Simulation summary

PBEsol run on K2HBr (P4/mmm) finished: bulk modulus B = 15 GPa